La4Se3SO4 (Cm) by AM05 (remark: doubtful: it includes the strain energy of another functional's geometry) -> E_mix (ref. LaSO and LaSeO, both Cmce) 3.595 meV atom⁻¹
La2SeSO2 (Cmc21) by vdW-DF2 (remark: doubtful: it includes the strain energy of another functional's geometry) -> E_mix (ref. LaSO and LaSeO, both Cmce) 5.516 meV atom⁻¹